DFT results

compound	symmetry	case	theory	remark	surface energy [J/m²]
Zn$_{2}$AuLa$_{3}$ (110) surface	P4/mmm	10.5 Å thick film	DFT (LDA)	doubtful: it includes the strain energy of another functional's geometry	0.95
Ag$_{3}$Au$_{2}$Mg$_{2}$ (100) surface	C2/m	13.2 Å thick film	DFT (r2SCAN)	-	1.14